Simulation summary

| formula | space group | system | method | average volume per atom [Å³/atom] |
|---|---|---|---|---|
| Y2MnFeO6 | P21/c, No. 14 | - | PBE+U | 12 |
| ordered Sb2S1.5Te1.5 | C2/m, No. 12 | - | DFT (LDA) | 28 |
| Zn6S5Se | P3m1 | -0.75% biaxial strain in the (0001) plane | Stillinger-Weber (force field) | 20 |
| BiSbSe2Te | R3m, No. 160 | - | DFT (LDA) | 28 |